Simulation summary

According to r²SCAN+rVV10, the etch step (*Si)2(*SiH)Si(OH) + HF(g) → (*Si)2(*SiH)SiF + H2O(g) (HF replacing OH) on (2×1)-reconstructed Si(100) with OH/H-capped dimers (one of each per dimer), every OH on the same side of the row (1.18 nm^2 surface supercell) (remark: this method missed its lab check on barriers) has an activation barrier (from the adsorbed state) of 0.86 eV, a transition-state energy (relative to the separated reactants) of 0.13 eV and a reverse barrier (from the adsorbed products) of 0.91 eV. At the rev-vdW-DF2 level, the band of the Si-O stretch of OH bonded to Si (mixed with the motion of the slab's own bonds; the lower in wavenumber of 2 such; one mode per cell) at the reacting site before the step O-H* + O-SiMe2(NMe2)* → (O)2SiMe2* + HNMe2 (earlier: SiMe2(NMe2)2 binds at O-H and loses NMe2 as HNMe2) on amorphous SiO₂ slab bearing 4.1 OH per square nanometer of surface (supercell cross-section 1.5 nm²) (remark: such values missed their lab check in r2SCAN+rVV10; one small patch, and a learned potential made the glass) shows a harmonic wavenumber of 904 cm-1. According to LC-ωPBE-D3(BJ)/SMD//B3LYP-D4, Ga-As scission by HOAc (aqueous, GaAs modeled as the cluster Ga(OH)₂(H₂O)-AsH₂) (microsolvated by 3 extra waters, 1 mol/L etchant, metal binds the entering ligand first) (remark: this method missed its lab check; the change with temperature is unreliable; a lower path may exist; the metal has fewer neighbors than in many solids, so may react far more easily than its film; the metal may hold too few waters; ωB97M-V's barriers on metals are below measured ones) has a log10 of the Eyring rate per bond in s⁻¹ (80 °C, 1 mol/L of etchant) of 0.4. According to ωB97M-V/SMD//B3LYP-D4 with no outer waters, aqueous [GeCl4] (tetrahedral, singlet) has a Wiberg bond order from Ge to Cl of 0.90. According to rev-vdW-DF2, atomic F adsorbed on bare tetragonal W2N(001), of the β-Mo2N type (coverage 0.68 per nm²) (remark: the same calculation in r2SCAN+rVV10 missed its lab check; the clean slab may have lower forms; the surface is metastable, as it has a lower form; a bond of the surface opens) has an adsorption energy (negative if bound) of -5.50 eV and an adsorption energy (against half a free F2 molecule) of -4.32 eV. At the transition-state theory on optB88-vdW//r²SCAN+rVV10 level, triethylaluminium adsorbed on a full inhibitor layer of aniline (bound by aniline → C6H6N* + ½ H2; 2.6 per nm²) on bare Mo(110) (1.54 nm² cell) (remark: not checked against measurements; with estimated vibrations) shows a Arrhenius activation energy of molecular desorption (250 °C) of 1.20 eV, a log10 of the rate constant of molecular desorption in s⁻¹ (150 °C) of 5.5, a log10 of the rate constant of molecular desorption in s⁻¹ (250 °C) of 8.3 and a log10 of the rate constant of molecular desorption in s⁻¹ (350 °C) of 10.2. According to HSE06 on r²SCAN+rVV10 geometries, an unsupported (111) nanosheet comprising 3 cationic layers of orthorhombic Pca21-HfO₂ (polar along c, 1×2 lateral cell, O²⁻ excess on the positive face and equal deficit on the negative face, each 1 per 90 Å²) (remark: not checked against measurements; the k-mesh can miss a band edge) has an electron affinity (from the bulk band edge, polarization's positive face) of 2.08 eV and an electron affinity (from the bulk band edge, polarization's negative face) of 1.85 eV. At the ωB97M-V//ωB97X-D3(BJ) level, the gas-phase dissociation In(EtCp)Me⁺ → InMe⁺ + EtCp (remark: not checked against measurements) shows a dissociation energy at 0 K of 2.87 eV. At the DFT (r2SCAN) level, an O atom (bonded to 1 In and 3 Zn; 3.25 Å from the defect) at interstitial H (charge -1; as a hydroxyl; nearest metals Ga at 2.4 Å, Zn at 2.4 Å, Zn at 2.6 Å, Zn at 2.7 Å and Zn at 2.9 Å) in amorphous oxide with a metal composition of In:Ga:Zn = 2:1:2 (remark: not checked against measurements; a learned potential made the glass; metals trap two of the electrons, and in HSE06 such forms are almost never as stable as charge +1; includes a lasting rearrangement of the glass; without the cell's charged background, about 0.2 eV higher per unit of positive charge; with the core hole its sign may differ) shows an initial-state O 1s binding-energy shift (relative to its element's mean in the defect-free film) of 0.21 eV and an initial-state O 1s binding-energy shift (relative to the same atom without the defect) of -0.23 eV. According to DFT (r2SCAN), interstitial O in TiSi2 (Fddd) (under 1 bar of O2, if no compound forms) (remark: not checked against measurements; beyond the dilute limit, so only a formal value) has a log10 of the solubility in O atoms per host atom (100 °C) of 9.3, a log10 of the solubility in O atoms per host atom (400 °C) of 3.1 and a log10 of the solubility in O atoms per host atom (800 °C) of 0.4. According to RPBE//rev-vdW-DF2, CH₂C(CH₂)N(ads) → CH₂CN(ads) + CH₂(ads) on δ-Ni₂Si(100) with Ni termination, axes b < a < c (remark: not checked against measurements) has a reaction energy (each species adsorbed separately) of 0.22 eV. At the DFT (r2SCAN) level, B20 PdAl (remark: not checked against measurements) shows a share of the projected density of states at the Fermi level (Al s orbitals) of 10 %, a share of the projected density of states at the Fermi level (Al p orbitals) of 50 %, a share of the projected density of states at the Fermi level (Al d orbitals) of 1 %, a share of the projected density of states at the Fermi level (Pd s orbitals) of 4 %, a share of the projected density of states at the Fermi level (Pd p orbitals) of 5 % and a share of the projected density of states at the Fermi level (Pd d orbitals) of 31 %.